Simulation summary

Cs2CdBr2F2 (I4/mmm) by r²SCAN+rVV10 → nearest neighbours (Cd–F) 2.41 Å, nearest neighbours (Cd–Br) 2.66 Å, nearest neighbours (Cs–F) 3.10 Å
Ac2NpO6 (Pnnm) by r2SCAN meta-GGA → nearest neighbours (Np–O) 2.01 Å, nearest neighbours (Ac–O) 2.45 Å
LaNiGa6 (P4/mmm) by r2SCAN meta-GGA → nearest neighbours (Ga–Ga) 2.42 Å, nearest neighbours (Ni–Ga) 2.49 Å, nearest neighbours (La–Ga) 3.25 Å
C10H10Br2N2O3 (P-1) by r²SCAN+rVV10 → nearest neighbours (H–N) 1.03 Å, nearest neighbours (C–H) 1.08 Å, nearest neighbours (C–O) 1.21 Å, nearest neighbours (C–N) 1.35 Å, nearest neighbours (C–C) 1.38 Å, nearest neighbours (C–Br) 1.86 Å
Sr3Au2Zn (Pnma) by r2SCAN meta-GGA → nearest neighbours (Au–Zn) 2.63 Å, nearest neighbours (Sr–Zn) 3.21 Å
Mg5InSn3 (P63/mcm) by r2SCAN meta-GGA → nearest neighbours (Mg–Sn) 2.90 Å, nearest neighbours (In–In) 3.08 Å, nearest neighbours (Mg–Mg) 3.08 Å
Ac2U2O7 (Fd-3m) by r²SCAN+U → nearest neighbours (U–O) 2.27 Å, nearest neighbours (Ac–O) 2.47 Å
SrAu9Sn2 (R-3m) by r2SCAN meta-GGA → nearest neighbours (Au–Au) 2.80 Å, nearest neighbours (Au–Sn) 2.98 Å, nearest neighbours (Sr–Au) 3.28 Å
La8Ir3PdTe4 (R-3m) by r²SCAN+rVV10 → nearest neighbours (La–Ir) 2.92 Å, nearest neighbours (La–Pd) 3.01 Å, nearest neighbours (La–Te) 3.25 Å
Tl3OI (P6_3/mmc) by r²SCAN+rVV10 → nearest neighbours (Tl–O) 2.55 Å, nearest neighbours (Tl–I) 3.59 Å
In3SnBr5 (P2_12_12_1) by r²SCAN+rVV10 → nearest neighbours (Sn–Br) 2.79 Å, nearest neighbours (In–Br) 3.11 Å
Th2OsPt3Si4 (P-4m2) by r2SCAN meta-GGA → nearest neighbours (Pt–Si) 2.43 Å, nearest neighbours (Os–Si) 2.47 Å, nearest neighbours (Th–Si) 3.19 Å
Ti5Pt6Cu (Immm) by r2SCAN meta-GGA → nearest neighbours (Ti–Pt) 2.70 Å, nearest neighbours (Pt–Cu) 2.72 Å
Mg3PdAg2 (P-3m1) by r2SCAN meta-GGA → nearest neighbours (Mg–Ag) 2.75 Å, nearest neighbours (Mg–Pd) 2.77 Å
NbV2 (Fd-3m) by r2SCAN meta-GGA → nearest neighbours (V–V) 2.52 Å, nearest neighbours (Nb–V) 2.95 Å
Co2NiP (I-4) by r2SCAN meta-GGA → nearest neighbours (Co–P) 2.20 Å, nearest neighbours (Ni–P) 2.20 Å
Hf2Sb2S7 (Imm2) by r²SCAN+rVV10 → nearest neighbours (Hf–S) 2.48 Å, nearest neighbours (Sb–S) 2.49 Å
MoZn3 (P6_3/mmc) by r2SCAN meta-GGA → nearest neighbours (Zn–Zn) 2.69 Å, nearest neighbours (Mo–Zn) 2.70 Å
SrLaAsSe (R3m) by r²SCAN+rVV10 → nearest neighbours (La–As) 3.00 Å, nearest neighbours (La–Se) 3.14 Å, nearest neighbours (Sr–As) 3.15 Å
C23H29O4P (P1) by r²SCAN+rVV10 → nearest neighbours (C–H) 1.08 Å, nearest neighbours (C–O) 1.21 Å, nearest neighbours (C–C) 1.39 Å, nearest neighbours (P–O) 1.48 Å
C14 SrMg2 (P63/mmc) by r2SCAN meta-GGA → nearest neighbours (Mg–Mg) 3.20 Å, nearest neighbours (Sr–Mg) 3.74 Å
Fe5CoGa2 (Pbam) by r2SCAN meta-GGA → nearest neighbours (Fe–Co) 2.55 Å, nearest neighbours (Fe–Fe) 2.55 Å, nearest neighbours (Fe–Ga) 2.56 Å
U2C2S (C2/c) by r2SCAN meta-GGA → nearest neighbours (C–C) 1.37 Å, nearest neighbours (U–C) 2.26 Å, nearest neighbours (U–S) 2.86 Å
CsNaPuF6 (P-31c) by r2SCAN meta-GGA → nearest neighbours (Pu–F) 2.16 Å, nearest neighbours (Na–F) 2.31 Å, nearest neighbours (Cs–F) 3.02 Å
Sn4As6P (Cc) by r²SCAN+rVV10 → nearest neighbours (As–P) 2.29 Å, nearest neighbours (Sn–As) 2.66 Å
Mg4NiAg (P4/mmm) by r2SCAN meta-GGA → nearest neighbours (Mg–Ni) 2.66 Å, nearest neighbours (Mg–Ag) 2.83 Å
Ag2FeAlO4 (P-3m1) by r²SCAN+U → nearest neighbours (Al–O) 1.95 Å, nearest neighbours (Fe–O) 2.01 Å, nearest neighbours (Ag–O) 2.09 Å
Ca2Bi10O17 (P1) by r²SCAN+rVV10 → nearest neighbours (Bi–O) 2.02 Å, nearest neighbours (Ca–O) 2.23 Å
La3Ir2Ge4 (C2/m) by r2SCAN meta-GGA → nearest neighbours (Ir–Ge) 2.44 Å, nearest neighbours (La–Ge) 3.16 Å
Sr6P3O2 (I4/mmm) by r²SCAN+rVV10 → nearest neighbours (Sr–O) 2.38 Å, nearest neighbours (Sr–P) 3.09 Å
KAgTeCl6 (P312) by r²SCAN+rVV10 → nearest neighbours (Te–Cl) 2.56 Å, nearest neighbours (Ag–Cl) 2.73 Å, nearest neighbours (K–Cl) 3.09 Å
WAlSi (P3_212) by r2SCAN meta-GGA → nearest neighbours (Al–Si) 2.57 Å, nearest neighbours (W–Si) 2.59 Å